DFT-LDA predicts that polar orthorhombic (space group No. 29) Hf0.5Zr0.5O2 co-substituted with Al (3.12% of cation sites) and Y (3.12% of cation sites) plus compensating O-site vacancies (1.56% of O sites) (stress-free, one quasi-random Hf15Zr15AlYO63 cell, uniform polarization reversal through the tetragonal structure) (remark: the same calculation in r2SCAN+rVV10 missed its lab check; real films switch at far lower fields) has an intrinsic coercive field from the path's steepest slope (forward) of 9.0 MV/cm and an intrinsic coercive field from the path's steepest slope (backward) of 8.5 MV/cm.
DFT-LDA predicts that polar Pca2₁ ZrO2 containing Sc on 6.25% of cation sites together with compensating O-site vacancies on 1.56% of O sites ((111) film at -1% biaxial strain, one quasi-random Zr30Sc2O63 cell, uniform polarization reversal with the polar and spacer layers swapping roles) (remark: the same calculation in r2SCAN+rVV10 missed its lab check; real films switch at far lower fields) has an intrinsic coercive field from the path's steepest slope (forward) of 10.5 MV/cm and an intrinsic coercive field from the path's steepest slope (backward) of 8.3 MV/cm.
r2SCAN+rVV10 predicts that wurtzite Al0.67Sc0.33N with Lu on 12.5% of the cation sites (stress-free, one quasi-random Al26Sc16Lu6N48 cell, uniform polarization reversal through the layered hexagonal structure) (remark: this method missed its lab check; real films switch at far lower fields) has an intrinsic coercive field from the path's steepest slope (forward) of 10.3 MV/cm and an intrinsic coercive field from the path's steepest slope (backward) of 10.0 MV/cm.
r2SCAN+rVV10 gives wurtzite GaN with 16.7% La on the cation sublattice ((0001) film at +2% biaxial strain, one quasi-random Ga40La8N48 cell, uniform polarization reversal through the layered hexagonal structure) (remark: this method missed its lab check; real films switch at far lower fields) an intrinsic coercive field from the path's steepest slope (forward) of 34.0 MV/cm and an intrinsic coercive field from the path's steepest slope (backward) of 34.0 MV/cm.